First-principles data

Q: What does r²SCAN+rVV10 give for single Pd atom on suspended h-BN monolayer containing one Stone-Wales (5-7-7-5) defect (where it lands from above) (remark: the atom heals the defect)?
A: The Bader charge of Pd is 0.09 e, the Hirshfeld moment of Pd is 0.00 μB, the net spin moment is 0 μB, the shortest Pd-N distance is 2.25 Å and the shortest Pd-B distance is 2.31 Å.

Q: What does r²SCAN give for Pd_Al in copper dialuminide in I4/mcm, No. 140?
A: The Bader charge of Pd is -1.16 e, the magnetic moment of Pd is 0.0 μB, the relaxation volume is -2.3 Å³, the shortest Pd-Al distance is 2.52 Å and the shortest Pd-Cu distance is 2.70 Å.

Task: estimate the r²SCAN result for an extra Pd atom in amorphous Ta4N5 (relaxed from the largest voids, mean over sites) (remark: a learned potential made the glass).
Answer: Bader charge of Pd (at the easiest hop's saddle) -0.21 e, Bader volume of Pd (at the easiest hop's saddle) 17.8 Å³, magnetic moment of Pd (at the easiest hop's saddle) 0.0 μB and distance from Pd to its nearest atom (at the easiest hop's saddle) 2.17 Å

Task: estimate the r²SCAN result for Ta-site Pd in amorphous Ru50Ta50 (mean over sites) (remark: a learned potential made the glass).
Answer: Bader charge of Pd -0.65 e, Bader volume of Pd 17.1 Å³, magnetic moment of Pd 0.0 μB and distance from Pd to its nearest atom 2.61 Å

Q: What does r²SCAN give for an Pd atom dissolved interstitially in amorphous W2N (relaxed from the largest voids, mean over sites) (remark: a learned potential made the glass)?
A: The Bader charge of Pd (at rest) is -0.49 e, the Bader volume of Pd (at rest) is 16.8 Å³, the magnetic moment of Pd (at rest) is 0.0 μB and the distance from Pd to its nearest atom (at rest) is 2.34 Å.

Q: What does r²SCAN+rVV10 give for one Pd atom on free-standing monolayer 1T-PtS2 with two S vacancies, one in each face and as close as they can be (where it lands)?
A: The Bader charge of Pd is 0.12 e, the Hirshfeld moment of Pd is 0.00 μB, the net spin moment is 0 μB and the shortest Pd-Pt distance is 2.55 Å.

Q: What does r²SCAN+rVV10 give for one Pd atom on free-standing monolayer 1H-WSe2 with two neighbouring Se vacancies in the upper face (where it lands from below)?
A: The Bader charge of Pd is 0.07 e, the Hirshfeld moment of Pd is 0.00 μB, the net spin moment is 0 μB, the shortest Pd-Se distance is 2.42 Å and the shortest Pd-W distance is 2.90 Å.

Task: estimate the r²SCAN on r²SCAN+rVV10 geometries result for a surface Pd atom (bonded to 9 Pd, and to Cl and Mo of the adsorbate; 0.1 Å above the adsorbate-free surface's top heavy atom) beside the adsorbed product of the step MoO2Cl2 → MoO2Cl* + Cl* on bare Pd(111) (coverage 0.95 per nm²) (remark: the product may have lower forms).
Answer: Bader charge of Pd (ground state) -0.04 e and Bader charge of Pd (with the core hole, counting its charge) 0.17 e

Q: What does r²SCAN give for vacancy-assisted Pd migration in nickel monoaluminide in Pm-3m, No. 221 (on Al's site, paired with a vacancy of Al)?
A: The Bader charge of Pd (in the lowest state) is -1.01 e, the magnetic moment of Pd (in the lowest state) is 0.0 μB, the relaxation volume (in the lowest state) is -5.3 Å³, the shortest Pd-Ni distance (in the lowest state) is 2.58 Å and the shortest Pd-Al distance (in the lowest state) is 2.64 Å.